Calculated properties

## Au1 In1 O1 (#67)
DFT-r2SCAN results
N(E) within ~0.2 eV of E_F: 0.070 states/eV per atom

## RbLaSn2O6 (P4/mmm)
SevenNet-l3i5 (machine-learned potential) results
stiffness matrix element C44: 76.46 GPa
ν_H: 0.257
longitudinal wave speed c_L in a polycrystal: 6.231 km/s
transverse elastic wave velocity in the polycrystal: 3.563 km/s
Debye characteristic temperature from elastic data: 488.7 K

## C3 N1 Ti4 (#221)
SevenNet-0 (machine-learned potential) results
lowest ω_opt(Γ) (< 0 if imaginary): 209.0 cm-1

## ordered Zr0.5Ti0.5Si (#31), -1% biaxial strain in the (001) plane
DFT-PBE results
calculated electronic band gap: 0.0 eV